Simulation summary

formula	symmetry	case	method	remark	result
monoclinic ZrO2	P2_1/c	iridium at the zirconium position, charge -2, spin 1/2, about C1 symmetry, nucleus: Zr with 7 O at 2.03 to 2.29 Å, 3.81 Å from the atom with the most spin	r2SCAN on HSE06 geometries	not checked against measurements; this charge is never the stable one	quadrupolar coupling constant of ⁹¹Zr -25.9 MHz
ZrHfO4	Pc	cobalt at the hafnium position, polar orthorhombic phase, Hf and Zr in alternate (001) planes, charge -1, spin 2, about C1 symmetry, nucleus: Zr with 7 O at 2.00 to 2.29 Å, 3.54 Å from the atom with the most spin	HSE06	not checked against measurements; the sign means little, as η is near 1	quadrupolar coupling constant of ⁹¹Zr -23.4 MHz; EFG asymmetry parameter η 0.94